First-principles data

| Crystal | Symmetry | System | Theory | Result |
|---|---|---|---|---|
| In2Ga2PSb3 | P3m1 | +1.6% uniaxial strain along [0001] | r2SCAN+rVV10 | atomic volume 29.6 Å³/atom |
| Rb2I2BrCl | Cm | - | HISS | calculated energy band gap 3.54 eV |